Computed values

monoclinic BaZrSi2O7 (space group #5) was studied in r2SCAN meta-GGA, where its O 2p electron count per atom (filled states) equals 5.1 and its O 2p-band center vs. VBM (occupied states) equals -2.36 eV. orthorhombic La2PdTe (space group #63) was studied in r²SCAN+rVV10, where its average Bader volume of La equals 24.3 Å3, its average Bader volume of Pd equals 30.0 Å3 and its average Bader volume of Te equals 40.1 Å3. Within r2SCAN meta-GGA, monoclinic Ba5SiO4Cl6 (space group #15) is found to have a C11 of 48.2 GPa, a C12 of 21.3 GPa, a C13 of 22.6 GPa, a C22 of 64.6 GPa, a C23 of 33.9 GPa and a C33 of 74.9 GPa. Within r2SCAN meta-GGA, tetragonal Nb2VMo3 (space group #123) is found to have a CIELAB lightness of 81, a CIELAB red-green coordinate a* of -2, a color parameter b* of 0.00 and a C* value in CIELAB color space of 2.